cesium hexaiodostannate(IV) double perovskite by PET-MAD-S 1.6+D3(BJ) (machine-learned potential) → lowest optical phonon at the zone centre (negative if imaginary) 11.96 cm⁻¹